Computed values

## C8H9NO2S in P-1, triclinic
r²SCAN+rVV10 results
electrons per atom (filled shells, C 2p): 2.7
band centre from the valence band top (filled shells, C 2p): -5.32 eV
electrons per atom (filled shells, H 1s): 0.6
band centre from the valence band top (filled shells, H 1s): -6.69 eV
electrons per atom (filled shells, O 2p): 4.7
band centre from the valence band top (filled shells, O 2p): -3.58 eV